{"formula": "YGa2Al3N6", "sg": "P3m1, trigonal", "xc": "PBE", "harmonic mean of the directional hole effective masses [m₀]": 1.038}